Calculated properties

compound, case, method, remark, defect level (+1/0) above EV of 4H-SiC [eV], defect level (0/-1) above EV of 4H-SiC [eV]
O vacancy with added 2 H near the interface of SiO2 on the polar faces of 4H-SiC (model 3), "0.8 Å into the amorphous SiO2 from interface 1, the Si face, (0001), of 4H-SiC against SiO2", r2SCAN, one site in one model; one charge is only metastable; the same calculation in HSE06 missed its lab check, -0.09, 2.97